Simulation summary

According to B3LYP, GeO<sub>6</sub>Si<sub>2</sub> [C222, No. 21] (remark: doubtful: it includes the strain energy of another functional's geometry) has a ΔE<sub>mix</sub> vs. P6222 SiO<sub>2</sub> and P6222 GeO<sub>2</sub> of 3.174 meV/atom.